We ran RPBE on B substituting for Si at the (110) twin boundary in MnP-type NiSi (1.47 solute atoms per nm²) (remark: not checked against measurements) and found that its segregation energy at the most favorable site relative to the corresponding bulk NiSi site, negative if segregating is -0.33 eV.